Simulation summary

tantalum gallium silicide Ta₄GaSi [I422]; DFT-r2SCAN; ρph(300 K) in the ab plane 71.52 μΩ cm; c-axis ρe-ph at 300 K 21.94 μΩ cm; electron-phonon interaction constant lambda 0.446; 300 K electron mean free path 4.138 nm
LaGeAl₃ [I4mm]; DFT-r2SCAN; ρph(300 K) in the ab plane 25.92 μΩ cm; c-axis ρe-ph at 300 K 17.36 μΩ cm; electron-phonon interaction constant lambda 0.415; 300 K electron mean free path 8.766 nm
copper nickel silicide CuNi₂Si [I4/mcm], with the lattice vectors of PtNi₂Si; DFT-r2SCAN; ρph(300 K) in the ab plane 25.25 μΩ cm; c-axis ρe-ph at 300 K 10.94 μΩ cm; electron-phonon interaction constant lambda 0.304; 300 K electron mean free path 7.017 nm
molybdenum gold carbide Mo₂AuC [P6₃/mmc], with the lattice vectors of Nb₂AuC; DFT-PBEsol; ρph(300 K) in the ab plane 43.18 μΩ cm; c-axis ρe-ph at 300 K 48.32 μΩ cm; electron-phonon interaction constant lambda 0.776; 300 K electron mean free path 2.808 nm